Calculated properties

[DFT-r2SCAN] BiSnIn3 in P-1, no. 2: density of states N(E) averaged over approximately E_F ± 0.4 eV = 0.380 states/eV per atom